DFT results

r2SCAN meta-GGA predicts that a neutral O vacancy (site 1 of 5) in Y3VO7 in C2221 (44-atom cell, from the pure elements) has a formation energy of 5.37 eV.
HSE06 hybrid DFT gives a neutral O vacancy in TlSbO3 in R-3 (30-atom cell, from the pure elements) (remark: doubtful: it includes the strain energy of another functional's geometry) a formation energy of 3.72 eV.
r2SCAN meta-GGA predicts that a neutral H interstitial in Ba2TaRuO6 in P4/mmm (30-atom cell, from the pure elements) has a formation energy of 0.72 eV.
r²SCAN+D3(BJ)+SOC predicts that a neutral Cu vacancy (11-fold site) in Cu2Te in C2/m (24-atom cell, Te-rich) (remark: doubtful: it includes the strain energy of another functional's geometry) has a formation energy of 0.13 eV.
HSE06 hybrid DFT predicts that neutral interstitial nickel in tetragonal Ca2Pd3NiAs4 in P-4m2 (30-atom supercell, referenced to the pure elements) (remark: doubtful: it includes the strain energy of another functional's geometry) has a formation energy of 0.64 eV.
DFT-LDA gives the neutral vanadium vacancy (next to 13 V and 1 Zn) in tetragonal V8Zn in I4/mmm (27-atom supercell, Zn-rich conditions) (remark: doubtful: it includes the strain energy of another functional's geometry) a formation energy of 3.11 eV.
HSE06 hybrid DFT gives the neutral niobium vacancy in tetragonal TiNbGa6 in P4/mmm (32-atom supercell, referenced to the pure elements) (remark: doubtful: it includes the strain energy of another functional's geometry) a formation energy of 1.95 eV.
r²SCAN-L gives the neutral scandium vacancy in tetragonal Y2ScGa2 in P4/mbm (30-atom supercell, referenced to the pure elements) (remark: doubtful: it includes the strain energy of another functional's geometry) a formation energy of 2.09 eV.
MACE-MPA-0 (machine-learned potential) gives the neutral silicon vacancy in rhombohedral calcium fluorosilicate in R-3 (32-atom supercell, referenced to the pure elements) a formation energy of 19.63 eV.
SCAN+rVV10 predicts that a neutral S vacancy (next to 3 Sn) in Sn2PtS2Se4 in P3m1 (36-atom cell, from the pure elements) (remark: doubtful: it includes the strain energy of another functional's geometry) has a formation energy of 1.76 eV.
PET-MAD-S 1.6 (machine-learned potential) gives neutral silicon on the germanium site in orthorhombic SiGe in Pmmn (32-atom supercell, Ge-rich conditions) a formation energy of -0.04 eV.
DFT (PBEsol) gives the neutral titanium vacancy in cubic TiTaCr4 in F-43m (24-atom supercell, referenced to the pure elements) a formation energy of 5.18 eV.
DFT-LDA predicts that the neutral carbon vacancy in rhombohedral Y2SnC in R-3m (28-atom supercell, referenced to the pure elements) (remark: doubtful: it includes the strain energy of another functional's geometry) has a formation energy of 0.86 eV.
HSE06 hybrid DFT predicts that the neutral strontium vacancy in orthorhombic SrSb2Se4 in Fdd2 (28-atom supercell, referenced to the pure elements) (remark: doubtful: it includes the strain energy of another functional's geometry) has a formation energy of 5.34 eV.
DFT (PBEsol) predicts that the neutral selenium vacancy (site 2 of 2) in orthorhombic Sc5BiSe4 in Immm (30-atom supercell, referenced to the pure elements) has a formation energy of 3.89 eV.
r2SCAN meta-GGA predicts that the neutral tellurium vacancy (site 1 of 2) in rhombohedral CsCrTe2 in R3m (28-atom supercell, referenced to the pure elements) has a formation energy of 2.22 eV.